Computed values

Compound  Symmetry  Functional  Result  lab value
chalcopyrite copper gallium telluride  -  the RPA on formation and cohesion (on PBEsol's orbitals)  RPA formation energy -0.37 eV atom⁻¹; E_coh (RPA) 2.91 eV atom⁻¹  formation enthalpy -168.2 kJ/mol, cohesive energy 3.239 eV per atom (heat of atomization)
Pd3 Zn4  R-3m, no. 166  the RPA on formation and cohesion (on PBEsol's orbitals)  RPA formation energy -0.51 eV atom⁻¹; E_coh (RPA) 2.64 eV atom⁻¹  -
Li5Ni3N3  P-62m  the RPA on formation and cohesion (on PBEsol's orbitals)  RPA formation energy -0.32 eV atom⁻¹  -
Sc2RhAl3  R-3m  the RPA on formation and cohesion (on PBEsol's orbitals)  RPA formation energy -0.73 eV atom⁻¹; E_coh (RPA) 4.45 eV atom⁻¹  -